Calculated properties

Hf<sub>3</sub>TaGa<sub>2</sub> [Fmm2] by r2SCAN → density of states at the Fermi level with spin-orbit coupling 0.63 per eV per atom
Pd2InGe [P21/m] by r2SCAN → lightness (L*) 80, CIE 1976 a* coordinate 1, b* coordinate in CIELAB colour space 1, chroma C* 2